Computed values

hydroxylated α-cristobalite SiO₂(101) (single silanols, 4.9 OH/nm²), reaction O-H* + ZrBr4 → O-ZrBr3* + HBr (first ligand exchange), 1.63 nm² cell / RPBE//r2SCAN+rVV10 (remark: r2SCAN+rVV10 missed its lab check on barriers) / activation energy from the adsorbed state 0.55 eV / relative energy of the TS (separated reactants = 0) 0.90 eV / reverse barrier from an intermediate 0.60 eV / overall barrier height including desorption, max(Ej − Ei) over all states i and later states j 0.90 eV